Computed values

* B20 NiSi (P213): DFT-PBE density of states within about 0.2 eV of the Fermi energy 0.346 states/eV per atom